DFT results

Si vacancy with added 2 H near the interface of nitrided SiO2 on 4H-SiC(11-20), 2.2 Å deep in the 4H-SiC, measured from interface 1 by DFT-r2SCAN (remark: one site in one model; shallow levels aren't counted; the defect moves or rebonds away from this site; includes a wider rearrangement of the stack; a broken-symmetry spin state) => trap charge state in equilibrium with E_F at E_v of 4H-SiC 2 e, stable charge state at the CBM of 4H-SiC -2 e
interstitial carbon near the 4H-SiC(0001)/Al2O3 interface, 0.5 Å past interface 2 into amorphous Al2O3 on the 4H-SiC(000-1) C face, bonds to 1 C and 3 Si when charged +2, to 2 Al, 1 C and 1 Si when charged -4 by DFT-r2SCAN (remark: one site in one model; shallow levels aren't counted; includes a wider rearrangement of the stack; involves a charge that breaks a bond of the interface's own; its depth differs with its charge) => trap charge state in equilibrium with E_F at E_v of 4H-SiC 2 e, stable charge state at the CBM of 4H-SiC -3 e